DFT results

* lone Pt adatom on stepped Pd(111) at the B step (triangular microfacet): transition-state theory on RPBE with PBEsol's prefactor (remark: the same calculation in r2SCAN+rVV10 missed its lab check on barriers; the adatom is metastable, as it's lower once it enters or rearranges the surface; the slab's magnetism may be an artefact; the prefactor is assumed, and may be tenfold off) rate per path of descending the step by exchange (25 °C) 8e+08 s⁻¹, rate per path of descending the step by exchange (100 °C) 3.7e+09 s⁻¹, rate per path of descending the step by exchange (250 °C) 2.2e+10 s⁻¹, rate per path of descending the step by exchange (400 °C) 5.7e+10 s⁻¹